Computed values

## CoNi2AuN (space group P2/m), O substituting for N, 1 in 6
PBEsol results
density of states within about 0.4 eV of the Fermi level: 1.125 states/eV per atom
spin polarisation near the Fermi level: -46.18 %
net spin moment of the cell: 11.4 μB
largest spin moment on one atom: 1.379 μB

## CoCu3O8Pd4 (space group #166)
r2SCAN results
density: 7.686 g/cm³
mean distance to the nearest neighbour: 1.937 Å
lattice constant a: 5.787 Å
lattice constant c: 17.95 Å
mean distance from Co to its 6 nearest neighbours: 1.898 Å
mean distance from Cu to its 6 nearest neighbours: 1.977 Å

## CuGaMn (space group #194), (10-10) face, film thickness 10.6 Å
PBEsol results
density of states within about 0.2 eV of the Fermi level: 0.679 states/eV per atom
spin polarisation near the Fermi level: -39.23 %
largest spin moment on one atom: 3.205 μB

## Ti6Al2N (space group Fm-3m), Hf substituting for Ti, 1 in 24
PBEsol results
lattice constant a: 8.130 Å
mean distance from the doped site to its nearest neighbour: 2.188 Å
change in volume per atom: 0.983 %

## AsBi2Ni4P3Sb2 (space group #1)
PET-OMat-S (machine-learned potential) results
volume: 17.9 Å³ per atom

## Fe4Se3S3 (space group R32)
PBEsol+SOC results
net moment: 0.16 μB per atom

## Pt7ZnSi2 (space group I4/mmm)
SG4 results
density of states within about 0.4 eV of the Fermi level: 0.423 states/eV per atom

## HfZrTa2Sn2 (space group Fmm2)
HSE06 results
calculated band gap: 0.00 eV

## Hf3S6Se4Zr2 (space group #156)
r2SCAN+D3(BJ) results
lattice constant a: 3.694 Å
lattice constant c: 29.97 Å

## ScInAl2N4 (space group C2/m), Cd substituting for Al, 1 in 8
PBEsol results
remark: doubtful
net spin moment of the cell: 0.201 μB
largest spin moment on one atom: 0.034 μB

## Sc8CuC4 (space group P-1)
PBEsol results
remark: doubtful: it relaxed to a cell whose proportions differ from the given one's by over 8%
density of states within about 0.4 eV of the Fermi level: 0.803 states/eV per atom

## MoV3 (space group #63), (010) face, film thickness 16.8 Å
r2SCAN+SOC results
work function: 4.73 eV